Calculated properties

| Compound | Symmetry | Case | Method | Remark | Result |
|---|---|---|---|---|---|
| aminated monoclinic HfO2(001) with 3.8 × 10¹⁴ cm⁻² bridging NH2 and 3.8 × 10¹⁴ cm⁻² bridging OH | - | C atom (in C5HF6O2; bonded to 3 F and C; one of 2 alike) of reacted hexafluoroacetylacetone (enol) (split into C5HF6O2 (on Hf) and H (on O)), θ = 0.95 nm⁻² | HSE06 ΔSCF on r2SCAN+rVV10 geometries | its lab check passed, but had no case like this; the surface is metastable, as it has a lower form; other products may be lower; less sure, as electrons probably drifted into a level that the hole pulls down | core-level C 1s binding energy (from the vacuum level of the adsorbate-free surface, calibrated to one measured line) 297.11 eV |
| reaction Al(N(CH3)2)3* → Al(N(CH3)2)2* + N(CH3)2* on Al/Sc-terminated Al3Sc(111) precovered with 2.5 (Cp) per nm² | - | supercell area of 2.03 nm² | optB88-vdW//rev-vdW-DF2 | the same calculation in rev-vdW-DF2 missed its lab check on clean surfaces' barriers; the surface itself rearranges | activation barrier from the adsorbed reactant 0.78 eV; energy of the transition state relative to the gas-phase reactant -0.47 eV; energy of the transition state less that on the clean surface, both relative to the gas 1.12 eV |
| the aqueous equilibrium [Ge(C2H4NO2)(OH)5]²⁻ + C2H5NO2 ⇌ [Ge(C2H4NO2)2(OH)4]²⁻ + H2O | - | ligand, in any protonation state: glycinate | LC-ωPBE-D3(BJ)/SMD//B3LYP-D4 with no outer waters | not checked against measurements, and ωB97M-V/SMD's mean absolute error on binding constants is 9.3 log units | log10 of the equilibrium constant at 25 °C 2.3 |
| rupture of the Si–O linkage of SiH(CH3)2–OSiH3 by aqueous HF, as a cluster model of a silylated oxide or low-k film | - | with 3 extra explicit water molecules and 1 M etchant, via an associative route | DLPNO-CCSD(T)/CBS//B3LYP-D4 plus ωB97M-V/SMD solvation | this method missed its lab check | Gibbs energy of the reactant complex relative to the separated reactants (25 °C) 31.2 kJ/mol; Gibbs energy of the intermediate relative to the separated reactants (adduct, 25 °C) 95.4 kJ/mol; Gibbs energy of the second transition state relative to the separated reactants (Si-O breaks and 2 H transfers, 25 °C) 98.8 kJ/mol; Gibbs energy of the product complex relative to the separated reactants (25 °C) 21.9 kJ/mol |
| Ga-Zn-O in the amorphous phase (Ga:Zn at. ratio 1:2) | - | Zn atom (bonded to 4 O at 1.90 to 2.02 Å), defect-free quenched configuration #4 | LAK on r2SCAN geometries | such values missed their lab check; a learned potential made the glass | quadrupole coupling C_Q of ⁶⁷Zn 28.6 MHz |
| NbSi2 | P6_222, #180 | freestanding [10-10]-oriented nanowire, 0.97 nm in diameter,, 42-atom Nb14Si28 repeat unit, axial transport at 300 K | RPBE on rescaled r2SCAN geometries | not checked against measurements | ballistic conductance (Fermi level shifted by -0.2 eV) 2.95 G₀; ballistic conductance (Fermi level shifted by -0.1 eV) 2.84 G₀; ballistic conductance (Fermi level shifted by +0.1 eV) 2.60 G₀; ballistic conductance (Fermi level shifted by +0.2 eV) 2.95 G₀ |
| OH-terminated α-cristobalite SiO2(101) with 4.9 single Si-OH groups per nm² | - | band of the rock of CH3 bonded to Si (mixed with the antisymmetric Si-C stretch of CH3 bonded to Si; the 3rd highest in wavenumber of 3 such; 2 modes per cell) at the reacting site before the step O-SiMe3* + Sn(NMe2)4 → O-Sn(NMe2)3* + SiMe3(NMe2) (earlier: SiMe3(NMe2) binds at O-H and loses NMe2 as HNMe2), 1.6 nm² surface cell | rev-vdW-DF2 | not checked against measurements | infrared intensity (per cell, field normal to the surface) 0.6 km/mol |
| ordered Sc0.125Al0.875N | Cm, #8 | interstitial W, ordered phase of the alloy | r2SCAN with HSE06 band edges | a lower state may be missing | lowest stable charge -2 e |